DFT results

- CGe2Si3 [P3m1], (11-20) slab, 7.3 Å film: LDA density of electronic states g(E) within roughly 0.2 eV on either side of the Fermi level 0.229 states/eV per atom
- tin silicide Sn3Si [P3m1]: GGA-PBEsol density of electronic states g(E) within roughly 0.2 eV on either side of the Fermi level 0.098 states/eV per atom
- simple cubic germanium [Pm-3m], (001) slab, 10.8 Å film: GGA-PBE density of electronic states g(E) within roughly 0.2 eV on either side of the Fermi level 0.495 states/eV per atom
- MnP-type chromium(III) phosphide [Pnma], (100) slab, 7.9 Å film: GGA-PBE (remark: doubtful) density of electronic states g(E) within roughly 0.2 eV on either side of the Fermi level 0.992 states/eV per atom
- LaGaAl intermetallic, (100)-oriented film, about 13 Å thick (on the ordered crystal's own axes), with Sn for the outermost Al: LDA (VWN) density of electronic states g(E) within roughly 0.2 eV on either side of the Fermi level 0.942 states/eV per atom
- HfZrC2 [P4/mmm], (110) surface, 7.0 Å film: r²SCAN density of electronic states g(E) within roughly 0.2 eV on either side of the Fermi level 0.152 states/eV per atom
- CoNiAl2 intermetallic [Pmma], (100) slab, 6.1 Å film: GGA-PBEsol density of electronic states g(E) within roughly 0.2 eV on either side of the Fermi level 0.598 states/eV per atom
- Ni2Cu3 intermetallic [Immm], (001) slab, 12.4 Å film: vdW-DF-C09 (remark: doubtful) density of electronic states g(E) within roughly 0.2 eV on either side of the Fermi level 0.867 states/eV per atom